r²SCAN predicts that Sr4Sn4O11 (Pm) has an effective mass of electrons of 0.36 m_e.
r2SCAN+rVV10 gives Rb3La3US8 (R-3m) an effective mass of electrons of 3.00 m_e.
r²SCAN predicts that Cu2As2O7 (copper pyroarsenate) (C2/m) has an effective mass of electrons of 4.90 m_e.
r2SCAN+rVV10 predicts that CsCuCl3 (cesium copper trichloride) (C2/m) has an effective mass of electrons of 4.20 m_e.